Computed values

According to r²SCAN, α-ThSi2-type lanthanum disilicide (spin-unpolarized) has a modulus of rigidity of 42 GPa and a Young's modulus of 108 GPa.
At the GGA-PBE level, Nb3C2 [R-3m] (spin-unpolarized) shows a ρ_calc of 7.72 g cm⁻³, a cohesive energy of 7.89 eV atom⁻¹ and a Fermi-level density of states of 0.37 per eV per atom.
At the r²SCAN level, CoRhGe2 [P2_1/m] (spin-unpolarized) shows a V/N of 14.0 Å³ per atom.
At the HSEsol level, RbPt2Se3 [R-3m] shows a net magnetic moment μ of 0.00 μB per atom.